DFT results

- adsorbed cyclo[C(CH2CH3)(SiI)CHCHCHCH] on Ni–Si-terminated NiSi(010) (lattice setting b < a < c): rev-vdW-DF2 (remark: some starts fell apart, so it may be short-lived) minimum adsorbate–surface Si–Ni distance 2.30 angstrom, shortest Si-Si bond length at the adsorbate/surface interface 2.31 angstrom, minimum adsorbate–surface I–Si distance 2.89 angstrom, minimum adsorbate–surface C–Ni distance 2.19 angstrom, minimum adsorbate–surface C–Si distance 1.93 angstrom, maximum C–C bond distance in the adsorbate 1.56 angstrom